Calculated properties

Task: estimate the r2SCAN meta-GGA result for monoclinic BaPt2O5 (C2/c).
Answer: volume 15.5 Å³ per atom

Q: What does a test of r2SCAN+U's magnetic order (no splitting calculated) give for tetragonal Mn2VO6 (P42/mnm) (remark: not an altermagnet)?
A: The mean altermagnetic splitting in HSE06 is 0.000 eV.

Q: What does HSEsol give for Ag3VO4 (P21/c)?
A: The net magnetic moment is 0.00 μB per atom.

Q: What does r2SCAN meta-GGA give for NaWO3 (Pm-3m)?
A: The shear modulus is 114 GPa and the Young's modulus is 294 GPa.

Task: estimate the r2SCAN meta-GGA result for Cu12VAs3S16 (R3c).
Answer: net magnetic moment 0.00 μB per atom

Task: estimate the r2SCAN+U result for tetragonal NaBiCu2F8 (I422).
Answer: volume 12.8 Å³ per atom

Q: What does r2SCAN+U give for CuFeRh2O5 (R3m)?
A: The net magnetic moment is 0.00 μB per atom.

Task: estimate the AFQMC on cohesion (with the RPA's size correction) result for monoclinic MgZr(BO3)2 (C2/c).
Answer: cohesive energy by AFQMC 6.68 eV per atom and share of the cohesive energy that comes from correlation 29 %

Q: What does r2SCAN+rVV10 give for trigonal BiRhRuO6 (P312)?
A: The formation energy is -1.12 eV per atom.

Task: estimate the r2SCAN+rVV10 result for orthorhombic Cr2Se2IBr (Pmm2) (remark: the magnetic order is undecided).
Answer: largest atomic moment 2.94 μB, magnetisation 0.46 T and lead of parallel spins over the best other order 0.0 meV per magnetic atom

Task: estimate the r2SCAN+U result for tetragonal MgV4O5 (I4/m).
Answer: shear modulus 103 GPa and Young's modulus 260 GPa

Q: What does r2SCAN meta-GGA give for monoclinic Sc4Fe3CuSn4 (Pm)?
A: The shear modulus is 45 GPa and the Young's modulus is 115 GPa.

Q: What does r2SCAN meta-GGA give for tetragonal Mn3NiCu2 (P42/mmc)?
A: The net magnetic moment is 0.00 μB per atom.

Q: What does r2SCAN meta-GGA give for MnBe4Al (F-43m)?
A: The bulk modulus is 122 GPa.

Q: What does r2SCAN meta-GGA give for ScPd2Ge (Fm-3m)?
A: The formation energy is -0.79 eV per atom.

Task: estimate the r2SCAN meta-GGA result for tetragonal LiSiBO4 (I-4).
Answer: formation energy -2.70 eV per atom